crystal	case	method	maximum attractive force on the departing Ru atom [eV/Å]	displacement of Ru along the outward surface normal at the maximum restoring force [Å]	polar ejection angle θ as the Ru clears the surface [degrees]	in-plane kinetic energy of Ru on leaving the surface [eV]	slab kinetic energy at the moment of Ru escape [eV]	max. displacement in the slab as the Ru gets clear [Å]
surface obtained by adding 7.9 O atoms per nm² to bare Ru(0001)	recoil ejection of Ru from the surface, one trajectory following a 11.2 eV push of Ru directly away from the surface along its normal, 9 Ru-Ru and 2 Ru-O bonds holding it, 1.16 Å beneath the uppermost atom, 0.76 nm² cell at 0 K	r²SCAN molecular dynamics	5.95	0.49	28	0.09	0.90	0.35